KBa2BiO5 in Immm, ε_biax = -1% in the (010) plane / DFT-PBEsol / mean electronic dielectric constant ε∞ 4.313 / isotropically averaged refractive index n(λ → ∞) 2.077
CrSnGe in I4mm / SCAN / energy relative to the composition-weighted average of CrSn2 and CrGe2 in their I4/mmm forms 16.87 meV per atom
Mo2CSi in P63/mmc, in the Ti2CSi lattice / DFT-r2SCAN / average nearest-neighbor distance ⟨dNN⟩ 2.261 angstrom / mean distance d_avg of the 3 nearest atoms from the Mo site 2.126 angstrom
Sn2Si3 in Imm2, external pressure of 4.5 GPa / HISS (remark: doubtful) / computed minimum direct band gap 0.263 eV
Rh2PdZn3 in P4/mmm / DFT-PBEsol (remark: without LO-TO splitting) / maximum zone-center phonon frequency (no LO-TO splitting) 232 cm^-1
In4GaPAs4 in R3m, ε_biax = +1.5% in the (0001) plane / DFT-r2SCAN / atomic volume 27.4 A^3/atom
HfIr in P4/mmm, on the lattice of NbIr / SevenNet-l3i5 (machine-learned potential) / frequency of the lowest Γ-point optical mode (negative values denote imaginary frequencies) 83.90 cm^-1
NaCdP in F-43m / MACE-MPA-0 (machine-learned potential) / shear modulus (VRH average) 27.12 GPa / VRH Young's modulus 69.04 GPa / C11 90.09 GPa / C12 30.89 GPa / C44 25.59 GPa / VRH Poisson's ratio 0.273
V3IrRh2 in C2/m / OFR2 / electronic density of states near the Fermi level (within about 0.2 eV) 1.069 states/eV per atom
Cs2LiTlCl6 in Fm-3m / DFT-r2SCAN / computed minimum direct band gap 2.039 eV
CaYB2O6 in R-3 / DFT-HSE06 / C44 42.17 GPa / VRH Poisson's ratio 0.319 / longitudinal sound velocity vl (polycrystalline) 6.787 km/s / transverse elastic wave velocity in the polycrystal 3.498 km/s / ΘD (elastic) 504.4 K
CaLa2Zn in P4/mmm, ε_biax = -0.8% in the (100) plane / r2SCAN+SOC / electronic density of states near the Fermi level (within about 0.2 eV) 1.060 states/eV per atom / Fermi velocity averaged over the Fermi surface 2.531 10⁵ m/s / strain energy 0.506 meV per atom / mean biaxial stress (tension positive) -0.313 GPa